DFT results

DFT-r2SCAN run on ReFeSi [#40] (remark: the magnetic order is undecided) finished: largest atom-resolved magnetic moment = 1.58 μB, net magnetization = 0.42 T, unsigned degree of spin polarisation at E_F = 3 %, energy advantage of parallel spin alignment over the best alternative arrangement = 2 meV per magnetic atom
DFT-r2SCAN run on FeSi3 [Cmmm] (remark: the magnetic order is undecided) finished: largest atom-resolved magnetic moment = 0.48 μB, net magnetization = 0.00 T, unsigned degree of spin polarisation at E_F = 0.00 %, energy advantage of parallel spin alignment over the best alternative arrangement = -3 meV per magnetic atom